First-principles data

Crystal	Space group	Case	Theory	Density of states within about 0.4 eV of the Fermi level [states/eV per atom]
wolfram (W)	-	neutral Bᵢ, calculated in a cell of 32 atoms	PBE	0.495
ordered Hf₀.₅Zr₀.₅N	P4/nmm, tetragonal	neutral V_Zr, calculated in a cell of 32 atoms	PBEsol	0.262